DFT results

crystal, symmetry, case, method, remark, result
amorphous oxide of Ga and Zn in the atomic ratio 2:1, -, "Ga atom (bonded to 4 O; 3.99 Å from the defect) at an O vacancy holding one H (charge +1; as H on metal; the missing O was bonded to 2 Ga and 1 Zn; nearest metals Ga at 1.7 Å, Zn at 3.0 Å, Ga at 3.0 Å, Ga at 3.2 Å and Ga at 3.5 Å)", HSE06 on r2SCAN geometries, such values missed their lab check; a learned potential made the glass; includes a lasting rearrangement of the glass, quadrupole coupling C_Q of ⁷¹Ga 12.0 MHz
"hydroxylated α-cristobalite SiO2(101) (single silanols, 4.9 OH/nm²)", -, "gain peak (mostly the rock of CH3 bonded to C) in the infrared difference spectrum (after less before, reacting groups only, field normal to the surface, 20 cm-1 line width) of the step O-HfCl3* + tBuOH → O-HfCl2(OtBu)* + HCl (earlier: HfCl4 binds at O-H and loses Cl as HCl), 1.6 nm² surface cell", r2SCAN+rVV10, not checked against measurements; the product may have lower forms, "infrared intensity gained (per cell, as that of one line of the same height) 7.9 km/mol"
(101)-oriented TiO2/SnO2 superlattice in the rutile structure, -, "single-domain P21/c phase at 0 K, repeating sequence of 3 and 1 cation layers, strain clamped at the stress-free state, undistorted rutile axes", LDA, the same calculation in r2SCAN+rVV10 missed its lab check; the rutile cell can't hold a distortion that may lower it; functionals disagree on whether it's polar; undoped rutile TiO2 comes out much too soft, lowest principal static permittivity 41.6; middle principal static permittivity 85.9; highest principal static permittivity 146
SiC, F-43m, "Fe on Si's site at the Si core of the 90° Shockley partial, Burgers vector 1/6⟨112⟩, line along ⟨110⟩, glide plane (111), core structure: glide set, with the double-period reconstruction, one defect per 12.3 Å of line", dielectric-dependent r2SCAN hybrid on r2SCAN geometries, the same calculation in r2SCAN missed its lab check in Si, "binding energy to the dislocation (positive if they attract, Fermi level at mid-gap, charge 0 at the core and -1 in the bulk) 1.82 eV"
amorphous oxide of In and Zn in the atomic ratio 1:3, -, "O atom (of a hydroxyl; neighbours In at 2.10 Å (which has 6 O), In at 2.20 Å (5 O), In at 2.32 Å (6 O); H at 0.973 Å; 0.97 Å from the defect) at interstitial H (charge +1; as a hydroxyl; nearest metals Zn at 2.3 Å, In at 2.5 Å, In at 2.5 Å, In at 2.7 Å and In at 2.8 Å)", r²SCAN, such values missed their lab check; a learned potential made the glass, quadrupole coupling C_Q of ¹⁷O -5.95 MHz; field-gradient asymmetry η 0.43
bare Ta(110), -, "ordered monolayer of the carboxylic acid C12H22O2 (R-COOH → RCOO* + ½ H2, R = undec-10-enyl)", r2SCAN+rVV10 on rev-vdW-DF2 geometries, "this kind of calculation missed its lab check; at one density or more, a carboxylate has bent over, and binds through its carbon too", "packing density with the lowest energy per molecule (out of 3.72, 4.35 and 5.21) 3.72 molecules/nm²"
indium substituting for silicon near the interface of amorphous SiO2 on amorphous InGaZnO4, -, "1.4 Å into the amorphous SiO2 from interface 1, at a site bonded to 4 O, Fermi level at the VBM of amorphous InGaZnO4, against tetragonal In and Si", HSE06, one site in one model; a hybrid's energy for a metal is a doubtful reference; not checked against measurements, formation energy (charge +1) 7.22 eV; formation energy (charge 0) 7.60 eV; formation energy (charge -1) 8.28 eV
MgZn7Se8, F-43m, "point defect Ir_Mg, ordered structure, atoms exchanged with the bulk elements", r2SCAN with HSE06 band edges, not checked against measurements, formation energy with Fermi level in mid gap 4.68 eV; most stable charge with Fermi level in mid gap 0.00 e
bare Si0.5Ge0.5(100)-p(2×2) with asymmetric dimers, -, "one impact of a neutral 15 eV Ar atom, normal incidence, impact parameters 0.80 Å to top-layer Ge and 1.81 Å to Ge at depth 1.5 Å, slab at 0 K, depth measured from the topmost host atom, positive inward", r2SCAN molecular dynamics, "one trajectory, not a mean", gain in potential energy (at 51.5 fs) 2.09 eV; gain in potential energy (at 64.9 fs) 1.39 eV; gain in potential energy (at 91.4 fs) 4.79 eV; gain in potential energy (at 123.9 fs) 8.09 eV; gain in potential energy (at 174.9 fs) 8.01 eV; gain in potential energy (at 204.9 fs) 8.19 eV
C_O with added H near the a-HfO2/a-InGaZnO4 interface, -, distance from interface 1 into the amorphous InGaZnO4: 0.9 Å, HSE06, one site in one model, "net spin moment (charge state 0) 1 μB; largest Hirshfeld spin of one atom, on C (charge state 0) 0.61 μB"
Pd2Si, P-62m, "point defect Mn_Pd, lowest-energy inequivalent site", PBEsol on r2SCAN geometries, not checked against measurements, solution energy (against bulk Mn and bulk Pd) 1.15 eV
H interstitial in an amorphous In-Mg mixed oxide (In:Mg = 5:1 by moles of metal), -, 145-atom model no. 4, DD-PBE0, a learned potential made the glass; not checked against measurements, "transition level below conduction band (+1/-1, between each charge's most stable site, counting only the hydride at -1) -0.87 eV; transition level below conduction band (+1/-1, between each charge's most stable site) -0.46 eV"